| Formula | Symmetry | System | Theory | Remark | Result | measured |
|---|---|---|---|---|---|---|
| InGaS3 | R-3 | uniaxially strained by -1.5% along [0001] | DFT (PBE) | - | strain energy per atom 1.489 meV per atom; stress along the uniaxial loading direction (positive for tension) -1.524 GPa | - |
| LiYTe2 | R3m | - | r2SCAN meta-GGA | - | harmonic mean of the directional hole effective masses 1.061 m_0 | - |
| InGa2N3 | Imm2 | - | MACE-MPA-0+D3(BJ) (machine-learned potential) | - | VRH shear modulus G 77.43 GPa; Hill-averaged Young's modulus 197.6 GPa; isotropic Poisson ratio (VRH) 0.276; theoretical Vickers hardness (H_v, empirical model) 11.69 GPa; speed of sound (longitudinal, polycrystalline) 6.216 km/s; polycrystalline transverse sound velocity 3.457 km/s | - |
| Ti2CrN3 | P-3m1 | [1-100], [0001] shear strain component = +6.75% | r2SCAN meta-GGA | - | calculated band-gap energy 0.0 eV | - |
| La2GaAlO6 | R-3 | - | WC | doubtful | harmonic mean of the directional hole effective masses 1.637 m_0 | - |
| W2MoO9 | Cmmm | +1.5% uniaxial strain along [010] | HSE06@PBE | - | calculated band-gap energy 1.8 eV | - |
| PbI2 | Cmce | - | PBE0@PBE | - | calculated lowest direct bandgap 3.611 eV | PbI2 (P-3m1): band gap = 2.3 eV |
| cubic SrHfO3 | - | P = 4 GPa | DFT (PBEsol) | - | cell volume per atom 14 Å³ per atom | - |